Calculated properties

PBEsol gives the band of the rock of CH3 bonded to N (mixed with the rock of CH3 bonded to C; the higher in wavenumber of 2 such; 3 modes per cell) at the reacting site after the step N-H* + Hf(NEtMe)4 → N-Hf(NEtMe)3* + HNEtMe on AlN(10$\bar{1}$0) passivated with one NH$_2$ group on every outermost Al and one H atom on every outermost N (0.9 nm² surface cell) (remark: not checked against measurements; the product may have lower forms) an IR intensity per cell from the dynamic dipole normal to the surface of 12 km/mol.
rev-vdW-DF2 gives the band of the bend of SiH bonded to three Si (2 modes per cell) beside the reacting site before the step SiH2Cl2(g) → SiH2Cl* + Cl* (at two neighbouring top atoms (bare Si and bare Si)) on Si(111) covered with hydrogen except at the reacting site (1.2 nm² surface cell) an ω$_{harm}$ (intensity-weighted mean) of 603 1/cm.
r2SCAN predicts that an O atom (bonded to 3 Ga; to 2 Ga without the defect; 3.98 Å from the defect) at an O vacancy holding two H (charge +2; as one H on metal and a hydroxyl; the missing O was bonded to 1 In and 2 Ga; nearest metals Ga at 1.8 Å, Ga at 1.9 Å, In at 2.5 Å, Ga at 3.2 Å and Ga at 3.6 Å) in a-In-Ga-O (cation ratio In:Ga = 1:5) (remark: such values missed their lab check; a learned potential made the glass) has an electric quadrupole coupling constant C_Q of the O-17 nucleus of 5.67 MHz and a quadrupole asymmetry parameter η of 0.13.
r2SCAN+rVV10 gives polar orthorhombic (Pca21) ZrO2 with La on 6.25% of the cation sites and Mo on 3.12% of the cation sites (stress-free, one quasi-random Zr29La2MoO64 cell, lowest unconstrained path found for polarization reversal in 32 formula units) a transition-state cell volume normalized per cation site of 34.85 Å3 and a calculated band gap E$_g$ (at the transition state) of 2.67 eV.
a mean-field microkinetic model on optB88-vdW//rev-vdW-DF2 (worse than guessing on published processes) predicts that thermal ALD of TiSi2 on Si-terminated C49-TiSi2(021) (axes a < c < b) from Ti(N(CH3)2)2Cl2, then SiH3Cl (doses: 10 Pa for 2 s then 100 Pa for 10 s, with 5 s purges) (remark: this model missed its lab check; growth from the precursor alone may be false; the model has no sink for the precursor's carbon, so any that stays limits growth; some by-products' volatility is assumed; self-limited growth, with solid Si3N4 favoured; the precursor alone deposits more if its residues can form a compound; not yet steady) has a net GPC (Si, 400 °C) of 0.41 atoms/nm² and a net GPC (Ti, 400 °C) of 0.21 atoms/nm².
RPBE on r2SCAN+rVV10 geometries predicts that a wurtzite Al$_{0.67}$Sc$_{0.33}$N(0001) film sandwiched between two Mo(110) electrodes under short-circuit boundary conditions (8 cation planes thick, ordered alloy with zigzag chains of the rarer cation, at +1% biaxial strain, bcc Mo strained to fit the film, abrupt single-domain model) (remark: not checked against measurements) has an out-of-plane internal field E$_{int}$ in the film (positive if parallel to the polarization) of 1.8 MV/cm.
r2SCAN gives an O atom (bonded to 3 In and 1 Ga; 3.05 Å from the defect) at an O vacancy holding two H (charge 0; as two H on metals; the missing O was bonded to 3 In and 1 Zn; nearest metals In at 2.0 Å, Zn at 2.1 Å, In at 2.2 Å, In at 2.3 Å and Zn at 3.6 Å) in amorphous InGaZnO_x (In/Ga/Zn molar ratio 2/1/2) (remark: not checked against measurements; a learned potential made the glass; with the core hole its sign may differ) an initial-state O 1s core-level shift (CLS) from the mean O binding energy in the defect-free film of 0.21 eV and an initial-state ΔBE(O 1s) vs. the same atom without the defect of 0.07 eV.
r2SCAN predicts that the Ca-doped Σ3(110) twist grain boundary in bcc molybdenum (solute at the Mo site with the most free volume, 1 atom per 0.84 nm²) (remark: this method missed its lab check) has a solute binding energy relative to a substitutional site in bulk Mo, negative if bound of 0.03 eV.
r2SCAN+rVV10 predicts that the reaction Si2Cl6(g) → SiCl3* + SiCl3* (dissociative adsorption) at two bonded surface atoms (bare Ge and bare Ge) on otherwise H-covered Ge(110) (1.36 nm² cell) has a Si–Ge bond distance in the final state (FS) for the shorter of the two new bonds of 2.47 Å and a r(Si-Ge) of the longer of the two newly formed bonds in the final state of 2.47 Å.
r2SCAN+rVV10 gives the reaction Cl(g) → Cl(surface) on Cl-covered Ta(110) at a coverage of 19.6 Cl atoms/nm², starting from the clean surface (0.92 nm² supercell) (remark: this method missed its lab check; a rebuilt layer, which a real surface needn't reach) a mean energy of reaction for building up this coverage from zero of -3.64 eV.
HSE06 ΔSCF on r2SCAN geometries predicts that a complex of a Ge substitutional on Zr and a Hf substitutional on Zr ($\mathrm{Ge_{Zr}}$–$\mathrm{Hf_{Zr}}$) in monoclinic ZrO$_2$ (charge 0, atom: O with 1 Ge at 1.86 Å, 1 Zr at 2.08 Å and 1 Hf at 2.17 Å, 1.9 Å from the defect) (remark: such values missed their lab check) has an O 1s core-level shift relative to the same site in the perfect crystal of 0.31 eV and an O 1s core-level shift with respect to the site-averaged pristine bulk value of 0.06 eV.
r2SCAN+rVV10 predicts that an antiparallel bilayer of Sb2Te3 sliding from AbCaB CbAcB to AbCaB AcBaC stacking (stacking order: bottom → top, anions: uppercase) (remark: not checked against measurements) has a Frenkel-Kontorova shear soliton energy of 0.874 eV/nm, a Frenkel-Kontorova tensile soliton energy of 1.432 eV/nm and a tensile domain wall width (Frenkel-Kontorova model) of 5.97 nm.
HSE06 gives N on O's site next to a vacancy of Al in theta-Al2O3 in C2/m (charge -2, spin 1, on the Al site with 4 O at a mean 1.77 Å and the O site with 3 Al at a mean 1.83 Å, about Cs symmetry, nucleus: Al with 4 O at 1.75 to 1.81 Å, 4.05 Å from the atom with the most spin) (remark: the isotropic part lacks core polarization) an aluminum-27 A-tensor principal value closest to zero of 4.30 MHz, a principal ²⁷Al hyperfine coupling of second-largest magnitude of 4.55 MHz and an aluminum-27 A-tensor principal value with the largest magnitude of 6.68 MHz.
ωB97M-V/C-PCM//B3LYP-D4 predicts that the SiH$_3$-H + H$_2$SO$_5$ reaction (Si–H oxidation, aqueous) (concerted oxidation pathway, 3 extra explicit waters, 1 mol L⁻¹ pre-associated etchant) (remark: this method missed its lab check; probably too high, as this functional overestimates saddles with a long O-O bond) has a Gibbs energy barrier at 25 °C measured from the free reactants (Si-H and O-O bond scission, Si-O and H-O bond formation, transfer of 2 H) of 160.2 kJ/mol.
r2SCAN+rVV10 predicts that wurtzite AlN with Ca on 4.17% of the cation sites and Sn on 4.17% of the cation sites (stress-free, one quasi-random Al44Ca2Sn2N48 cell, lowest unconstrained path found for polarization reversal in 48 formula units) (remark: not checked against measurements) has a barrier height for polarization switching of 84.9 meV per formula unit.
LC-ωPBE-D3(BJ)/SMD//B3LYP-D4 gives the aqueous cleavage of the Si-H bond of Si(SiH3)3-H (a cluster model of silicon) by OH⁻ (2 further explicit waters, etchant at 1 mol/L, associative path) (remark: this method missed its lab check) an activation free energy at 25 °C (largest rise from the reactants or any earlier minimum) of 71.7 kJ/mol and a base-10 logarithm of the per-bond Eyring rate in s⁻¹ at 25 °C and an etchant concentration of 1 mol L⁻¹ of 0.2.